{"compound": "Sn3PbO", "space_group": "Cmcm", "method": "AM05", "calculated bandgap [eV]": 0.00}
{"compound": "O4TaY", "space_group": "#115", "method": "PBEsol", "calculated bandgap [eV]": 2.32, "experiment": "O4TaY (phase not stated): optical gap 5.0 eV (luminescence excitation spectrum)"}
{"compound": "In5GaP4Sb2", "space_group": "Pm", "method": "BEEF-vdW", "calculated bandgap [eV]": 0.00}
{"compound": "C2Ge3Hg", "space_group": "#156", "method": "HSE06", "calculated bandgap [eV]": 0.00}
{"compound": "Zn7Se6Te", "space_group": "R3m", "method": "PBEsol", "calculated bandgap [eV]": 0.38}
{"compound": "AuF6Rb2Tl", "space_group": "#225", "system": "in the Rb2AgTlF6 lattice", "method": "vdW-DF2", "calculated bandgap [eV]": 0.00}
{"compound": "Nb2Mo2S5Se3", "space_group": "P3m1", "system": "at 3 GPa", "method": "HSE06+D3(BJ)", "calculated bandgap [eV]": 0.00}
{"compound": "IrAlF6", "space_group": "R-3", "method": "DSH", "calculated bandgap [eV]": 7.53}
{"compound": "Ag2GeTe4Zn", "space_group": "#121", "method": "HSE06", "remark": "doubtful", "calculated bandgap [eV]": 0.32}
{"compound": "CH5NO2", "space_group": "#7", "system": "pressure: 4 GPa", "method": "r2SCAN+D3(BJ)", "calculated bandgap [eV]": 4.49}
{"compound": "H5RhSr2", "space_group": "#107", "method": "HSE06", "calculated bandgap [eV]": 1.09}
{"compound": "Mn2O7P2", "space_group": "#14", "method": "r2SCAN0", "calculated bandgap [eV]": 5.89}